Calculated properties

With r²SCAN, we obtain for Sc3GaO6 (space group R-3) an electron effective mass for density of states calculations of 6.5 mₑ, an effective density of states at the conduction band edge at 300 K of 4.2e+20 per cm³, an energy separation to the next conduction band of 0.10 eV, a hole effective mass of 3.6 mₑ, a hole DOS mass mdh of 7.4 mₑ and a NV (300 K) of 5.1e+20 per cm³.

With r²SCAN, we obtain for InCr5Se8 (space group F-43m) an average atomic basin volume of indium from Bader analysis of 21.0 Å3, an average atomic basin volume of chromium from Bader analysis of 12.2 Å3 and an average atomic basin volume of selenium from Bader analysis of 28.6 Å3.

Calculations on La2Ir3ZnSb4 (space group P-4m2) with r²SCAN yield a CIE L* of 71, a CIE a* of 4, a color parameter b* of -2 and a CIELAB chroma C* of 4.

Calculations on Sr3Pt7Ga2 (space group R-3m) with r²SCAN yield a formation energy from the elements of -0.94 eV per atom.

Calculations on TaIrSi (space group Pnma) with r²SCAN yield a mean Bader charge on tantalum atoms of 1.40 e, a mean Bader charge on iridium atoms of -1.84 e and a mean Bader charge on silicon atoms of 0.45 e.

Calculations on Hf5Al3C (space group P63/mcm) with r²SCAN yield an interband ε2 at 0.5 eV of 36, an interband ε2 at 0.75 eV of 36, an interband ε2 at 1 eV of 29, an interband ε2 at 1.25 eV of 27, an interband ε2 at 1.5 eV of 25 and an interband ε2 at 2 eV of 18.

With r²SCAN, we obtain for Ba7IrAu3 (space group Cm) a C46 of 0.1 GPa.

Calculations on the 119Sn nuclear gamma resonance (NGR) spectrum of Ba2Ir2Sn2B (space group C2/m) with r²SCAN yield a Sn IS vs. CaSnO3 or SnO2 of 1.95 mm/s, a Mössbauer quadrupole splitting of tin of -1.23 mm/s, an electric field gradient (EFG) Vzz at tin nuclei of 14.1 ×10²¹ V/m² and an asymmetry parameter of the electric field gradient at Sn of 0.55.

With r²SCAN, we obtain for Y2MnCoSi2 (space group P-4m2) a C11 of 166 GPa, a C12 of 34.1 GPa, a C13 of 65.3 GPa, a C33 of 139 GPa, a C44 of 73.6 GPa and a C66 of 91.0 GPa.

With r²SCAN+U, we obtain for Rb3CoF6 (space group C2/m) an electric field gradient (EFG) Vzz at cobalt nuclei of 23.7 ×10²¹ V/m², an asymmetry parameter of the electric field gradient at Co of 0.13, a magnitude of e²qQ/h at the Co site of 241 MHz and a highest NQR transition frequency for Co of 51.6 MHz.

Calculations on CaLaSn (space group I4/mmm) with r²SCAN yield a wavelength of the dip in reflectivity of 520 nm and a dip reflectance of 44 %.

Calculations on B1 BaO with HSE06 yield a computed Eg^dir of 3.27 eV and a computed electronic band gap Eg with SOC included of 3.23 eV. In experiments on BaO (Fm-3m), the smallest direct gap is 3.98 eV (NaCl type, single crystal, 2 K, direct gap at X point) and the band gap is 4.0 eV (rocksalt).

With r²SCAN, we obtain for FePd (space group P4/nmm) a DOS(EF) of 0.61 per eV per atom.

Calculations on RbTl2TaBr8 (space group P2/m) with HSE06 yield a computed band gap of 1.71 eV.

Calculations on Ag2Au2Zn3 (space group C2/m) with r²SCAN yield a ħω_p (intraband, unscreened) of 7.84 eV, a smallest principal Drude plasma energy ħω_p of 7.52 eV, a localised surface plasmon Q factor (−ε1/ε2) for 633 nm light of 1.4, a solar absorptance at zero transmittance of 18 %, a visible light transmission (VLT) through a 10 nm film of 28 % and a bandwidth of hyperbolic dispersion of 0.00 eV.

Calculations on Mg2ZnAl9 (space group P4/mmm) with r²SCAN yield a ρλ product along the least favorable axis of 8.09 ×10⁻¹⁶ Ω m².

Calculations on Sr8Co3N8 (space group C2/m) with r²SCAN yield a C44 of 33.0 GPa, a C55 of 31.7 GPa, a C66 of 34.0 GPa, a C15 of 13.9 GPa, a C25 of -3.4 GPa and a C35 of 2.5 GPa.

Calculations on khibinskite (K2ZrSi2O7) with r²SCAN shifted to the HSE06 gap yield an absorption threshold for vertical transitions at α = 1 μm⁻¹ of 6.73 eV, a computed optical absorption onset relative to Eg of 0.27 eV, an absorption threshold for vertical transitions at α = 10 μm⁻¹ of 6.95 eV, a 589 nm absorption coefficient due to k-conserving transitions of 0.00 per μm and a maximum theoretical PV efficiency for a 0.5-micrometer-thick absorber (direct absorption only) of 0.0 %.

Calculations on In(SeO3)F (space group P21/m) with r²SCAN yield a 2p orbital population per O atom (occupied states) of 4.8, an occupied O 2p band centre relative to the VBM of -2.70 eV, a 2p orbital population per F atom (occupied states) of 5.6 and an occupied F 2p band centre relative to the VBM of -3.34 eV.

With r²SCAN, we obtain for the 193Ir nuclear gamma resonance (NGR) spectrum of La2IrCu (space group P21/m) an isomer shift (IS) at the Ir site relative to Ir metal of 2.43 mm/s.

Calculations on Cs2AmCl6 (space group I4/mmm) with r²SCAN+rVV10 yield a CBM effective mass of 5.40 mₑ.

With r²SCAN, we obtain for LiTa3O8 (space group C2/c) a C44 of 73.5 GPa, a C55 of 77.9 GPa, a C66 of 66.5 GPa, a C15 of 9.7 GPa, a C25 of 9.2 GPa and a C35 of 10.5 GPa.

With r²SCAN+U, we obtain for Rb2HgNiF6 (space group Fm-3m) a CBM effective mass of 0.55 mₑ.

With r²SCAN, we obtain for Y3CuAu3 (space group Imm2) a rigidity modulus of 19.3 GPa, a tensile modulus of 53.9 GPa, a Poisson's ratio ν of 0.40, a crystal density of 9.74 g/cm³, a bulk modulus under hydrostatic loading of 85.9 GPa and a universal elastic anisotropy index of 1.1.